Q: What does r2SCAN give for Na3 O4 Ru1 (space group C2/m)?
A: The magnetic moment is 0.00 μB per atom.